First-principles data

We ran DFT-HSE06 on interstitial W in luzonite Ga3AlAs4 (P-43m) (an ordered alloy) and found that its closest tungsten–gallium distance, charge state +3 is 2.68 Å, its closest tungsten–gallium distance, charge state +2 is 2.59 Å, its closest tungsten–gallium distance, charge state +1 is 2.60 Å and its closest tungsten–gallium distance, charge state 0 is 2.55 Å.